First-principles data

crystal, symmetry, system, functional, remark, result
Ag-Cu compound Ag5Cu2, "I4/mmm, no. 139", "(101) face, 11.3 Å thin film", r2SCAN+SOC, doubtful: it includes the strain energy of another functional's geometry, surface energy per unit area 1.17 J/m²
Pd-In compound Pd2In3, "P-3m1, no. 164", "substitutional Tl on the In site (11-fold site), 1-in-27 replacement", r2SCAN, "doubtful: the k-mesh, or the interpolation on it, may be too coarse", a-axis lattice constant 4.570 Å; c-axis lattice parameter 5.539 Å